Calculated properties

Calculations on the gas-phase reaction HfCp2(OiPr)2 → HfCp2(OiPr) + OiPr with ωB97M(2)//PBE0-D3(BJ) (remark: not checked against measurements) yield a bond dissociation enthalpy, ΔH_298 of 434.6 kJ mol⁻¹.

Calculations on the gas-phase reaction B(allyl)Cl2 → BCl2 + allyl with r²SCAN-D4//PBE0-D3(BJ) (remark: not checked against measurements) yield a bond dissociation enthalpy, ΔH_298 of 328.9 kJ mol⁻¹.

Calculations on the gas-phase reaction Cu(acac)(N2) → Cu(acac) + N2 (acac: acetylacetonato) with ωB97M-V//PBE0-D3(BJ) (remark: this method missed its lab check) yield a bond dissociation enthalpy, ΔH_298 of 61.1 kJ mol⁻¹, a Gibbs free energy of reaction at 298 K and 1 bar of 21 kJ mol⁻¹, a Gibbs free energy of reaction at 500 K and 1 bar of -8 kJ mol⁻¹ and a Gibbs free energy of reaction at 700 K and 1 bar of -36 kJ mol⁻¹.

With PBE0-D3(BJ), we obtain for the gas-phase reaction FeBr2 → FeBr + Br (remark: a ground state's spin is unsure) a bond dissociation enthalpy, ΔH_298 of 407.5 kJ mol⁻¹ and a reaction entropy ΔSr (298 K, 1 bar) of 124 J/(mol K).